Computed values

## CrGeTa (space group P-62m)
DFT (PBEsol) results
DOS within ~0.2 eV of E_F: 0.556 states/eV per atom
isotropic shear modulus μ (Hill approximation): 110.0 GPa
Young's modulus (Voigt–Reuss–Hill average): 284.1 GPa
C11: 355.5 GPa
C12: 159.7 GPa
C13: 176.2 GPa

## AgAu3Sc2, (110)-cut slab, thickness: approx. 12 Å
DFT (PBEsol) results
DOS within ~0.2 eV of E_F: 0.549 states/eV per atom

## Al3NiY3Zn2 (10-10) surface (space group P-62m), 18.0-Å-thick slab
HISS results
DOS within ~0.2 eV of E_F: 0.461 states/eV per atom

## FeHf2In (space group P4/mmm)
HISS results
DOS within ~0.2 eV of E_F: 0.460 states/eV per atom

## ThNiSi (space group I41md), (110) surface, 5.7 Å film
DFT (LDA) results
DOS within ~0.2 eV of E_F: 0.961 states/eV per atom

## Ga2SrZn (001) surface (space group Cmcm), 13.4-Å-thick slab
rev-vdW-DF2 results
DOS within ~0.2 eV of E_F: 0.460 states/eV per atom

## PPdSr (100) surface (space group I41md), 10.5-Å-thick slab
MS1 results
DOS within ~0.2 eV of E_F: 0.519 states/eV per atom

## Ti3Rh2Pd (space group P4/mmm), (110) surface, 8.2 Å film
r2SCAN+rVV10 results
DOS within ~0.2 eV of E_F: 1.071 states/eV per atom